Relaxed structures from a DFT study of CH2 adsorbed on Si-terminated NbSi2(10-12) precovered with 11.7 Si per nm²

They can include metastable forms and reference structures, such as a clean host or a free molecule. Learned potentials proposed many of the starting structures, and made any amorphous part.

A slab (CH2Nb27Si78), relaxed in rev-vdW-DF2 with the first 45 atoms held:
108
Lattice="14.3393 0 0 -4.658 10.7008 0 0 0 25" pbc="T T F"
Si 10.837 1.617 6
Si 6.56 2.243 6.037
Si -0.275 5.184 6
Si 9.787 5.81 6.037
Si 2.952 8.751 6
Si -1.325 9.377 6.037
Si 13.782 0.504 6.487
Si 2.67 4.071 6.487
Si 5.897 7.638 6.487
Nb 8.364 0.541 6.881
Si 4.105 1.081 6.863
Nb 11.592 4.108 6.881
Si 7.332 4.648 6.863
Nb 0.479 7.674 6.881
Si 10.559 8.215 6.863
Nb 0.284 2.986 7.313
Nb 3.511 6.553 7.313
Nb 6.738 10.12 7.313
Nb 1.702 0.082 7.744
Nb 4.929 3.648 7.744
Nb 8.156 7.215 7.744
Si 9.119 3.031 7.763
Si -1.993 6.598 7.763
Si 1.234 10.165 7.763
Si 12.238 1.901 8.138
Si 1.126 5.468 8.138
Si 4.353 9.035 8.138
Si 6.803 2.023 8.588
Si 2.526 2.649 8.626
Si 10.03 5.59 8.588
Si 5.753 6.216 8.626
Si -1.082 9.157 8.588
Si 8.981 9.783 8.626
Si 9.748 0.911 9.076
Si -1.364 4.478 9.076
Si 1.863 8.045 9.076
Nb 4.331 0.947 9.47
Si 0.071 1.487 9.451
Nb 7.558 4.514 9.47
Si 3.298 5.054 9.451
Nb 10.785 8.081 9.47
Si 6.525 8.621 9.451
Nb 10.589 3.393 9.901
Nb -0.523 6.96 9.901
Nb 2.704 10.526 9.901
Nb 12.004 0.492 10.322
Si 5.078 3.428 10.302
Si 8.302 7.004 10.346
Si -2.804 10.54 10.327
Nb 0.878 4.058 10.351
Nb 4.102 7.632 10.356
Si 8.196 2.281 10.725
Si 11.459 5.837 10.73
Si 0.331 9.424 10.673
Si 2.743 2.382 11.125
Si 12.828 3.018 11.179
Si 5.971 5.99 11.181
Si 1.723 6.614 11.162
Si 9.233 9.548 11.151
Si 4.947 10.182 11.233
Si 5.812 1.263 11.611
Si 8.996 4.904 11.672
Si -2.198 8.412 11.668
Nb 0.277 1.335 12.038
Si 10.376 1.875 11.988
Nb 3.51 4.898 12.134
Si -0.726 5.494 12.107
Nb 6.734 8.488 12.15
Si 2.519 9.036 12.075
Nb 3.426 0.195 12.391
Nb 6.573 3.779 12.417
Nb 9.785 7.366 12.507
Si 12.088 0.237 12.918
Nb 11.253 4.368 12.924
Si 4.397 7.355 12.931
Nb 0.018 8.042 12.852
Nb 7.997 0.878 12.969
Si 1.351 3.528 12.951
Si 4.331 2.588 13.085
Si 7.427 6.221 13.268
Si -3.619 9.816 13.34
Si 1.513 6.042 13.587
Si -0.907 3.091 13.71
Si 8.875 3.303 13.656
Si 1.087 10.312 13.656
Si -2.239 6.713 13.786
Si 4.913 9.594 13.919
Si 8.374 8.864 14.23
Si 10.357 1.167 14.382
Si 13.86 0.598 14.502
Si 4.355 5.581 14.649
Si 6.516 2.63 14.673
Si -1.713 9.721 14.728
Si 2.93 3.61 14.947
Si 9.449 6.551 14.927
Si 1.4 8.012 15.032
Si 3.951 1.235 15.07
Si 6.632 4.977 15.168
Si 11.561 3.025 15.319
Si 0.579 4.313 15.333
Si 3.786 7.908 15.324
Si 9.645 4.323 15.642
Si -0.956 7.663 15.627
Si 6.302 0.587 15.818
C 8.676 7.984 15.914
Si -0.64 2.35 16.242
H 9.444 8.557 16.461
H 7.824 7.775 16.574

A slab (CH2Nb27Si78), relaxed in rev-vdW-DF2 with the first 45 atoms held:
108
Lattice="14.3393 0 0 -4.658 10.7008 0 0 0 25" pbc="T T F"
Si 10.837 1.617 6
Si 6.56 2.243 6.037
Si -0.275 5.184 6
Si 9.787 5.81 6.037
Si 2.952 8.751 6
Si -1.325 9.377 6.037
Si 13.782 0.504 6.487
Si 2.67 4.071 6.487
Si 5.897 7.638 6.487
Nb 8.364 0.541 6.881
Si 4.105 1.081 6.863
Nb 11.592 4.108 6.881
Si 7.332 4.648 6.863
Nb 0.479 7.674 6.881
Si 10.559 8.215 6.863
Nb 0.284 2.986 7.313
Nb 3.511 6.553 7.313
Nb 6.738 10.12 7.313
Nb 1.702 0.082 7.744
Nb 4.929 3.648 7.744
Nb 8.156 7.215 7.744
Si 9.119 3.031 7.763
Si -1.993 6.598 7.763
Si 1.234 10.165 7.763
Si 12.238 1.901 8.138
Si 1.126 5.468 8.138
Si 4.353 9.035 8.138
Si 6.803 2.023 8.588
Si 2.526 2.649 8.626
Si 10.03 5.59 8.588
Si 5.753 6.216 8.626
Si -1.082 9.157 8.588
Si 8.981 9.783 8.626
Si 9.748 0.911 9.076
Si -1.364 4.478 9.076
Si 1.863 8.045 9.076
Nb 4.331 0.947 9.47
Si 0.071 1.487 9.451
Nb 7.558 4.514 9.47
Si 3.298 5.054 9.451
Nb 10.785 8.081 9.47
Si 6.525 8.621 9.451
Nb 10.589 3.393 9.901
Nb -0.523 6.96 9.901
Nb 2.704 10.526 9.901
Nb 12.012 0.484 10.325
Si 5.072 3.436 10.299
Si 8.298 7.007 10.323
Nb 4.102 7.632 10.344
Si -2.806 10.542 10.326
Nb 0.882 4.057 10.354
Si 8.187 2.283 10.737
Si 11.445 5.845 10.726
Si 0.331 9.422 10.68
Si 2.74 2.379 11.132
Si 12.838 3.024 11.19
Si 5.972 5.998 11.215
Si 1.725 6.623 11.169
Si 9.229 9.562 11.154
Si 4.951 10.169 11.187
Si 5.813 1.266 11.617
Si 8.989 4.907 11.673
Si -2.195 8.422 11.664
Si 10.387 1.85 11.926
Nb 0.289 1.348 12.042
Nb 3.514 4.918 12.126
Si -0.704 5.475 12.1
Nb 6.741 8.495 12.144
Si 2.532 9.034 12.079
Nb 3.418 0.186 12.398
Nb 6.559 3.774 12.413
Nb 9.778 7.37 12.413
Si 12.108 0.19 12.947
Nb 11.243 4.388 12.943
Si 4.38 7.409 12.91
Nb 0.007 8.039 12.878
Nb 8.014 0.877 12.977
Si 1.353 3.553 12.982
Si 4.313 2.591 13.078
Si 7.469 6.228 13.277
Si -3.645 9.809 13.327
Si 8.826 3.36 13.648
Si 1.52 6.056 13.593
Si 1.094 10.32 13.64
Si -0.908 3.076 13.741
Si -2.222 6.728 13.742
Si 5.057 9.683 13.927
Si 10.362 1.389 14.279
Si 8.4 8.673 14.336
Si 13.839 0.555 14.54
Si 6.482 2.654 14.685
Si 4.354 5.407 14.666
Si -1.747 9.696 14.741
Si 2.891 3.497 15.021
Si 9.997 6.83 14.996
Si 3.919 1.207 15.053
Si 1.342 8.112 15.095
Si 6.671 4.99 15.188
Si 3.641 7.62 15.2
Si 11.562 3.099 15.393
Si 0.574 4.325 15.357
Si 9.727 4.532 15.486
Si -0.978 7.642 15.679
C 4.84 8.996 15.725
Si 6.268 0.598 15.818
H 5.779 8.592 16.134
Si -0.633 2.339 16.244
H 4.402 9.737 16.41

A slab (CH2Nb27Si78), relaxed in rev-vdW-DF2 with the first 45 atoms held:
108
Lattice="14.3393 0 0 -4.658 10.7008 0 0 0 25" pbc="T T F"
Si 10.837 1.617 6
Si 6.56 2.243 6.037
Si -0.275 5.184 6
Si 9.787 5.81 6.037
Si 2.952 8.751 6
Si -1.325 9.377 6.037
Si 13.782 0.504 6.487
Si 2.67 4.071 6.487
Si 5.897 7.638 6.487
Nb 8.364 0.541 6.881
Si 4.105 1.081 6.863
Nb 11.592 4.108 6.881
Si 7.332 4.648 6.863
Nb 0.479 7.674 6.881
Si 10.559 8.215 6.863
Nb 0.284 2.986 7.313
Nb 3.511 6.553 7.313
Nb 6.738 10.12 7.313
Nb 1.702 0.082 7.744
Nb 4.929 3.648 7.744
Nb 8.156 7.215 7.744
Si 9.119 3.031 7.763
Si -1.993 6.598 7.763
Si 1.234 10.165 7.763
Si 12.238 1.901 8.138
Si 1.126 5.468 8.138
Si 4.353 9.035 8.138
Si 6.803 2.023 8.588
Si 2.526 2.649 8.626
Si 10.03 5.59 8.588
Si 5.753 6.216 8.626
Si -1.082 9.157 8.588
Si 8.981 9.783 8.626
Si 9.748 0.911 9.076
Si -1.364 4.478 9.076
Si 1.863 8.045 9.076
Nb 4.331 0.947 9.47
Si 0.071 1.487 9.451
Nb 7.558 4.514 9.47
Si 3.298 5.054 9.451
Nb 10.785 8.081 9.47
Si 6.525 8.621 9.451
Nb 10.589 3.393 9.901
Nb -0.523 6.96 9.901
Nb 2.704 10.526 9.901
Nb 11.999 0.503 10.346
Si 5.07 3.433 10.292
Si -2.798 10.544 10.324
Nb 0.882 4.06 10.352
Si 8.318 7.011 10.35
Nb 4.108 7.624 10.362
Si 8.214 2.291 10.704
Si 11.447 5.837 10.737
Si 0.359 9.424 10.674
Si 2.741 2.384 11.135
Si 9.224 9.561 11.149
Si 12.829 3.023 11.182
Si 5.969 5.993 11.203
Si 1.732 6.643 11.184
Si 4.933 10.189 11.326
Si 5.812 1.269 11.581
Si 8.997 4.897 11.68
Si -2.184 8.416 11.654
Nb 0.29 1.346 12.022
Si 10.36 1.886 12.083
Nb 3.502 4.906 12.106
Si -0.708 5.476 12.08
Nb 6.767 8.47 12.093
Si 2.583 9.078 12.094
Nb 3.449 0.187 12.382
Nb 6.565 3.769 12.379
Nb 9.786 7.393 12.541
Nb 7.972 0.961 12.938
Nb 0.026 8.05 12.871
Si 12.048 0.205 12.956
Si 1.304 3.575 12.963
Nb 11.234 4.368 12.984
Si 4.39 7.49 12.956
Si 4.329 2.584 13.066
Si 7.439 6.183 13.246
Si -3.54 9.852 13.317
Si 8.881 3.279 13.62
Si 1.553 6.064 13.598
Si 1.133 10.306 13.641
Si -0.964 3.014 13.735
Si -2.074 6.694 13.772
Si 8.435 8.887 14.206
Si 13.918 0.573 14.474
Si 10.13 0.652 14.476
Si 4.331 5.475 14.611
Si 6.506 2.631 14.651
Si 10.127 6.201 14.715
Si 5.811 9.048 14.773
Si -1.665 9.757 14.756
Si 2.867 3.546 14.941
Si 1.44 8.063 15.043
Si 4.027 1.251 15.063
Si 6.618 4.955 15.143
Si 11.443 2.573 15.236
Si 0.471 4.309 15.327
Si 3.801 7.74 15.265
Si 6.511 0.548 15.74
Si 9.754 4.138 15.652
Si -0.892 7.696 15.676
C 7.381 8.623 15.766
H 7.402 7.564 16.07
Si -0.692 2.243 16.222
H 7.595 9.275 16.624
